Crystal  System  Method  Remark  Result
a-SiO<sub>2</sub> with an OH site density of 4.1 sites/nm²  reaction O-H* + HfCp(NMe2)3 → O-Hf(C5H5)(NMe2)2* + HNMe2 (HfCp(NMe2)3 = (cyclopentadienyl)tris(dimethylamido)hafnium) at a full inhibitor layer of butanoic acid (bound by nPrCOOH + OH* → C4H7O2* + H2O; 3.4 per nm²), less one molecule per cell,, surface cell area 1.45 nm²  HSE06-D3(BJ)//r2SCAN+rVV10  not checked against measurements; from a constrained structure, not a true saddle; one patch of a glass that a learned potential made; the slab has a lower form  transition-state energy (relative to the separated reactants) -1.44 eV; shift of the transition-state energy by the inhibitor (inhibited less uninhibited surface, each at its best site) 0.23 eV
O interstitial in amorphous InGaZnO<sub>4</sub>  site with a peroxo group for q = 0, binding Ga (1.88 Å) and Zn (1.98 Å) through one O, Zn (2.02 Å) and In (2.45 Å) through the other  DD-PBE0  a learned potential made the glass; not checked against measurements, and a related check on crystals missed; a single hole may be bound too weakly; one site in one model; includes a lasting rearrangement of the glass  transition level below conduction band (0/-1) 1.28 eV; transition level below conduction band (-1/-2) 1.89 eV; transition level above valence band (0/-1) 2.23 eV; transition level above valence band (-1/-2) 1.62 eV
bare a-HfO<sub>2</sub>  etch step *OH + *OH → *O + H2O(g) (H2O forming from OH and a neighbouring OH; once the site has reacted with 2 HCl), 1.19 nm² supercell  r2SCAN+rVV10  not checked against measurements; one patch of a glass that a learned potential made; the initial surface may have a lower form  activation barrier 1.15 eV; reverse barrier (from the adsorbed products) 0.32 eV